Simulation summary

low-density a-InGaZnO<sub>4</sub> model with ρ = 4.75 g·cm⁻³, In atom (neighbours O at 2.03, 2.12, 2.13 and 2.29 Å; H at 1.88 Å; nearest metal In at 3.10 Å; 1.88 Å from the defect) at an O vacancy holding one H (charge 0; as H on metal; the missing O was bonded to 3 In; nearest metals In at 2.3 Å, In at 2.3 Å, In at 3.0 Å, Zn at 3.2 Å and Ga at 3.2 Å)
functional: HSE06 on r2SCAN geometries
remark: a learned potential made the glass; this form is never the stable one in HSE06
net s spin on the atom (in its PAW sphere): -0.001 electrons
net p spin on the atom (in its PAW sphere): 0.001 electrons
net d spin on the atom (in its PAW sphere): 0.001 electrons